Simulation summary

At the DD-PBE0 on HSE06 geometries level, an Al–Mn defect pair (Al_Ga–Mn_Ga) in wurtzite gallium nitride (charge 0, spin 2, about Cs symmetry, nucleus: Ga with 4 N at 1.94 to 1.95 Å, 3.2 Å from the atom with the most spin, mean of 2 alike) (remark: the isotropic part lacks core polarization) shows a ⁶⁹Ga isotropic hyperfine coupling of 17.2 MHz and a dipolar hyperfine coupling T(⁶⁹Ga) (A∥ = A_iso + 2T) of 1.29 MHz.